compound & symmetry & case & method & remark & result & measured \\
\hline
InGaS3 & R3c & +3% biaxial strain in the (0001) plane & DFT (r2SCAN) & - & out-of-plane strain normal to (0001) -2.039 % & - \\
InGaP$_{2}$ & P3m1 & - & SevenNet-l3i5 (machine-learned potential) & - & K$_{0}$ 60 GPa & - \\
Mg$_{2}$CdZnSe$_{4}$ & P4/mmm & - & r²SCAN+rVV10 & - & E$_{f}$ -1.01 eV/atom & - \\
Hf2ZrNbO8 & Amm2 & - & TPSS & doubtful: it includes the strain energy of another functional's geometry & E$_{f}$ -3.19 eV/atom & - \\
Al2PAs & P3m1 & +1% biaxial strain in the (0001) plane & HSE06@PBE & - & calculated direct band gap 2.444 eV & - \\
Ce$_{2}$LaO$_{3}$ & P$\bar{3}$m1 & - & DFT-PBEsol & - & lowest zone-centre optic mode frequency (negative when imaginary) 109.0 cm⁻¹ & - \\
arsenopyrite (iron sulfarsenide) & - & - & DFT (r2SCAN) & - & calculated direct band gap 0.997 eV & band gap = 0.78 eV \\
K$_{2}$LiOs$_{2}$O$_{6}$ & R$\bar{3}$ & - & DFT-PBE & - & mean atomic volume 14.2 Å³ per atom & - \\